Simulation summary

P-for-Sc substitution at the coincidence-type interphase boundary between (111)-oriented Al3Sc and (0001)-oriented Ru, most stable site, 1 solute atom per 0.87 nm² of interface area, commensurate at 3:13 surface cells, rotation 16.1°, ε(Ru) = 2.7% and 2.7%
functional: r2SCAN meta-GGA
remark: an idealized interface, with no sites tried inside the Ru
nearest Ru neighbour distance from the P solute: 2.23 Å
nearest Al neighbour distance from the P solute: 2.42 Å
Bader charge of solute P: -1.18 e
Voronoi cell volume of the P solute: 14.7 Å³